DFT (r2SCAN) run on Ti2Sc2O5Se2 in I4/mmm, tetragonal finished: bulk modulus divided by modulus of rigidity = 1.19, longitudinal sound velocity = 4.87 km s⁻¹, transverse wave speed c_T = 3.07 km s⁻¹, Debye sound velocity v_D = 3.38 km s⁻¹, Debye temperature T_D = 403 K, minimum lattice thermal conductivity = 0.99 W/(m·K)
DFT (r2SCAN) run on AlTiSc2O in P4/mmm, tetragonal (remark: metallic, and in good metals electrons carry most of the heat) finished: bulk modulus divided by modulus of rigidity = 1.58, longitudinal sound velocity = 7.51 km s⁻¹, transverse wave speed c_T = 4.40 km s⁻¹, Debye sound velocity v_D = 4.87 km s⁻¹, Debye temperature T_D = 577 K, minimum lattice thermal conductivity = 1.4 W/(m·K)
DFT (r2SCAN) run on Nb3TaTi in C2/m, monoclinic (remark: metallic, and in good metals electrons carry most of the heat) finished: bulk modulus divided by modulus of rigidity = 4.16, longitudinal sound velocity = 4.83 km s⁻¹, transverse wave speed c_T = 2.06 km s⁻¹, Debye sound velocity v_D = 2.33 km s⁻¹, Debye temperature T_D = 265 K, minimum lattice thermal conductivity = 0.73 W/(m·K)
r2SCAN+rVV10 run on C16H16O14U in P-1, triclinic finished: bulk modulus divided by modulus of rigidity = 2.13, longitudinal sound velocity = 3.80 km s⁻¹, transverse wave speed c_T = 2.04 km s⁻¹, Debye sound velocity v_D = 2.28 km s⁻¹, Debye temperature T_D = 323 K, minimum lattice thermal conductivity = 1.0 W/(m·K)
DFT (r2SCAN) run on NbHfY2N4 in P2/m, monoclinic (remark: metallic, and in good metals electrons carry most of the heat) finished: bulk modulus divided by modulus of rigidity = 1.46, longitudinal sound velocity = 7.27 km s⁻¹, transverse wave speed c_T = 4.35 km s⁻¹, Debye sound velocity v_D = 4.81 km s⁻¹, Debye temperature T_D = 616 K, minimum lattice thermal conductivity = 1.6 W/(m·K)
DFT (r2SCAN) run on Ta5Ba3O15 in P4/mbm, tetragonal (remark: metallic, and in good metals electrons carry most of the heat) finished: bulk modulus divided by modulus of rigidity = 1.74, longitudinal sound velocity = 6.40 km s⁻¹, transverse wave speed c_T = 3.65 km s⁻¹, Debye sound velocity v_D = 4.06 km s⁻¹, Debye temperature T_D = 503 K, minimum lattice thermal conductivity = 1.3 W/(m·K)
DFT (r2SCAN) run on LaCaGe2 in Amm2, orthorhombic (remark: metallic, and in good metals electrons carry most of the heat) finished: bulk modulus divided by modulus of rigidity = 1.51, longitudinal sound velocity = 4.65 km s⁻¹, transverse wave speed c_T = 2.76 km s⁻¹, Debye sound velocity v_D = 3.05 km s⁻¹, Debye temperature T_D = 307 K, minimum lattice thermal conductivity = 0.65 W/(m·K)
r2SCAN+U run on Ti15NbO32 in P-4m2 (remark: metallic, and in good metals electrons carry most of the heat) finished: bulk modulus divided by modulus of rigidity = 3.15, longitudinal sound velocity = 8.38 km s⁻¹, transverse wave speed c_T = 3.96 km s⁻¹, Debye sound velocity v_D = 4.45 km s⁻¹, Debye temperature T_D = 586 K, minimum lattice thermal conductivity = 1.8 W/(m·K)